First-principles data

MgAu2Bi in P4/mmm, No. 123, neutral Au_Mg, 32-atom cell by HSE06 -> electronic DOS in a window of about ±0.4 eV centered on the Fermi energy 0.289 states/eV per atom
ScNbRuRh in F-43m, No. 216, (110) surface plane, 11.2 Å film by PBEsol -> theoretical bandgap energy 0.00 eV
Nb2C in P-3m1, No. 164, Ge_Nb, 1 in 18 by MS0 -> electronic DOS in a window of about ±0.4 eV centered on the Fermi energy 0.382 states/eV per atom
Zr2V3Pt in P63/mmc, (10-10) surface, 8.8 Å film by r2SCAN+SOC -> WF 3.62 eV
C15 LaCo2 by HSE06 -> theoretical bandgap energy 0.00 eV
MnFe3Ni2 in P4mm, No. 99, (110) surface plane, 8.0 Å film by HSE06 (remark: doubtful: it includes the strain energy of another functional's geometry) -> specific surface energy 1.76 J/m^2
AuInSb in F-43m, No. 216 by WC -> electronic DOS in a window of about ±0.2 eV centered on the Fermi energy 0.560 states/eV per atom, Fermi-surface average of v_F 8.121 10⁵ m/s, elastic stiffness c11 90.92 GPa, elastic stiffness c12 65.61 GPa, elastic stiffness c44 -6.22 GPa
Y2Zr2BiSb in Cmcm, No. 63 by PET-OMat-S (machine-learned potential) -> B_0 76 GPa
FePtCu in Imm2, No. 44, (100) surface plane, 5.4 Å film by HSE06 -> electronic DOS in a window of about ±0.2 eV centered on the Fermi energy 0.402 states/eV per atom, max. atomic spin moment m_s 3.487 Bohr magnetons
NiZrP2 in P4/nmm, No. 129, B_P (8-fold site), 1 in 16 by LDA -> electronic DOS in a window of about ±0.4 eV centered on the Fermi energy 0.592 states/eV per atom
V2Te9 in C2/c, No. 15 by PBEsol+DMFT -> largest screened d-shell local moment in the paramagnetic phase 0.293 Bohr magnetons, largest instantaneous d-shell magnetic moment 1.904 Bohr magnetons
CaMgF4 in C2/c, No. 15, neutral Cu_i, 24-atom cell, from the pure elements by SCAN+rVV10 (remark: doubtful: it includes the strain energy of another functional's geometry) -> E_f 5.01 eV